With GGA-PBEsol, we obtain for SnTi3O8 in P2 a volume of 10.6 Å³ per atom. With r2SCAN meta-GGA, we obtain for ordered Ba0.5Sr0.5ZnSi0.5Sn0.5 in P3m1 a volume of 27.7 Å³ per atom. Calculations on Pb3Mn4Sc4Si in I4mm with r2SCAN meta-GGA yield a volume of 20.8 Å³ per atom. Calculations on ordered Ba0.5Sr0.5RuO3 in I-42m with GGA-PBEsol yield a volume of 12.3 Å³ per atom.